First-principles data

DFT-PBEsol predicts that CaCdC₂O₆ (R3̄) has a calculated lowest direct band-gap energy E_dir of 4.390 eV. sX-LDA gives Sr2BaBN3 (P4/mmm) a calculated lowest direct band-gap energy E_dir of 0.418 eV.